| Compound | Symmetry | System | Method | Remark | Result |
|---|---|---|---|---|---|
| CdZn3Te4 | No. 215 | boron interstitial defect (B(i)) | r²SCAN+rVV10 | - | lattice volume expansion due to a single boron interstitial 9.9 Å3; Δμ_tot of the cell upon incorporation of a single B atom 1 μ_B |
| MgHg2Se2S | No. 36 | boron interstitial defect (B(i)) | r²SCAN+rVV10 | with one Hg atom pushed out of its site | lattice volume expansion due to a single boron interstitial -1.2 Å3 |